According to SevenNet-l3i5 (machine-learned potential), Rb2Cu2ZrS4 (space group C2/m) has a bulk modulus of 44 GPa.
According to optPBE-vdW, Pb at the In position in HfPd2In (space group P4/mmm) (under +1.6% of biaxial strain in the (001) plane (on the ordered crystal's own axes), 1 in 8) (remark: doubtful: it includes the strain energy of another functional's geometry) has a substitution energy of 0.41 eV.
At the hybrid DFT (HSE06) level, the (001) facet of Au3In (space group Pmmn) (15.4 Å film) shows a work function of 4.64 eV.
According to rev-vdW-DF2, a freestanding sheet of ordered CuS0.5Te0.5 (space group P4mm) (3 layers) (remark: doubtful) has a work function of 6.31 eV.
According to DFT (r2SCAN), ordered Cs0.25Rb0.75AuO (space group Imm2) has an elastic Debye temperature of 150.2 K.
According to MACE-MPA-0 (machine-learned potential), ordered Sn0.875Ge0.125Te (space group Cm) (remark: doubtful: it includes the strain energy of another functional's geometry) has an energy of mixing from SnTe and GeTe in the Pnma structure of 5.496 meV/atom.
At the vdW-DF-cx level, Zr2IrNi3Si4 (space group P-4m2) shows a density of states within about 0.4 eV of the Fermi level of 0.423 states/eV per atom.
At the r2SCAN-L level, Y4N3 (space group Pm-3m) shows a density of states within about 0.4 eV of the Fermi level of 0.362 states/eV per atom.
According to DFT (LDA), a (100) film of Mn5Ge (about 7 Å thick, with Fe for the outermost Mn) (remark: doubtful) has a work function of 4.63 eV.
At the SevenNet-l3i5 (machine-learned potential) level, the (110) surface of InNiSb (space group F-43m) (4.4 Å film) shows a surface energy of 0.59 J/m2.
According to HISS, a freestanding sheet of titanium monofluoride (TiF) (space group R-3m) (2 layers) has a density of states within about 0.2 eV of the Fermi level of 0.242 states/eV per atom.
According to HISS, Mn at the Fe position (next to 8 Fe) in Fe5Si3 (space group Im-3m) (10% Mn) has a density of states within about 0.4 eV of the Fermi level of 0.154 states/eV per atom, a spin polarisation near the Fermi level of 98.95 %, a net spin moment of the cell of 7 μB and a largest spin moment on one atom of 3.481 μB.
At the DFT (LDA) level, Li at the Cu position (site 1 of 4) in ζ-Cu10Sn3 (space group P6_3/m) (1 in 20) shows a density of states within about 0.4 eV of the Fermi level of 0.215 states/eV per atom.
According to DFT-PBEsol, the (311) facet of Cu3Au-type Pt3Sn (7.2 Å film) has a density of states within about 0.2 eV of the Fermi level of 0.707 states/eV per atom.
According to DFT (r2SCAN), the (010) facet of Ca2CdAs2 (space group Cmc2_1) (16.2 Å film) has an ionization energy of 3.41 eV.
At the hybrid DFT (HSE06) level, Ba3Pd2PtMn3Ga3 (space group Cm) (remark: doubtful: it includes the strain energy of another functional's geometry) shows an energy of mixing from BaPdMnGa and BaPtMnGa in the R3m structure of 0.411 meV/atom.